We ran DFT (r2SCAN) on RbGaSi3As4 (space group Cm, #8) and found that its incompressibility is 35 GPa.
We ran r²SCAN+rVV10 on Li2AgF5 (space group C2/c) and found that its incompressibility is 42 GPa.
We ran r²SCAN+rVV10 on π-DyBO3 and found that its incompressibility is 187 GPa.
When KNa2Bi (space group Fm-3m, #225) is calculated with r²SCAN+rVV10, the incompressibility is 20 GPa.
We ran DFT (PBE) on MgVH4 (space group R-3m, #166) (non-spin-polarized) and found that its incompressibility is 105 GPa.
We ran DFT (r2SCAN) on V3AsN (space group Cmcm, #63) (non-spin-polarized) and found that its incompressibility is 202 GPa.
When Li2MgGe (space group F-43m) is calculated with DFT (r2SCAN), the incompressibility is 45 GPa.
We ran DFT (r2SCAN) on Nb2WAu2 (space group I4/mmm) and found that its incompressibility is 213 GPa.
When LaAuGa2 (space group Cmcm, #63) (non-spin-polarized) is calculated with r²SCAN+rVV10, the incompressibility is 91 GPa.
We ran DFT (r2SCAN) on VW2CrB6 (space group Amm2, #38) (non-spin-polarized) and found that its incompressibility is 324 GPa.
We ran DFT (r2SCAN) on Gd3Mg4Ag8 (space group Fm-3m, #225) and found that its incompressibility is 66 GPa.
We ran r²SCAN+rVV10 on V2O5 (space group C2/m, #12) and found that its incompressibility is 59 GPa. In experiments on V2O5 (Pmmn), the bulk modulus is 50 GPa.
When NiPtTe2 (space group R3m) is calculated with DFT (r2SCAN), the incompressibility is 51 GPa.
When Ru2Cu (space group P-3m1, #164) is calculated with DFT (PBE), the incompressibility is 229 GPa.
When MgB2O4 (space group P-1, #2) is calculated with r²SCAN+rVV10, the incompressibility is 77 GPa.
We ran DFT (r2SCAN) on TaNiB (space group Pnma) and found that its incompressibility is 291 GPa.
When Hf2Zr2Zn3 (space group I4/mmm, #139) is calculated with DFT (r2SCAN), the incompressibility is 116 GPa.
We ran DFT (r2SCAN) on BaRh3In2 (space group P6mm, #183) (non-spin-polarized) and found that its incompressibility is 99 GPa.
We ran r²SCAN+U on Be3Fe2Zr3O12 (space group Ia-3d) and found that its incompressibility is 223 GPa.
We ran DFT (r2SCAN) on elpasolite Cs2NaScF6 (space group Fm-3m, #225) (non-spin-polarized) and found that its incompressibility is 41 GPa.
We ran DFT (r2SCAN) on La2Pt (space group P21/c, #14) and found that its incompressibility is 46 GPa.
When NbNiAl (space group Cmcm, #63) is calculated with DFT (PBE), the incompressibility is 175 GPa.
When rock-salt CoH is calculated with DFT (r2SCAN), the incompressibility is 167 GPa.
When ScAgSn (space group Pnma, #62) is calculated with DFT (r2SCAN), the incompressibility is 84 GPa.